DFT results

| crystal | symmetry | case | functional | static dielectric constant ε_0 |
|---|---|---|---|---|
| ordered Mg₀.₂Cd₀.₈Te | #82 | - | r2SCAN | 10 |
| LiSnBr₃ | #11 | strained +3.38% in shear between [100] and [010] | r2SCAN+D3(BJ)-ATM | 19 |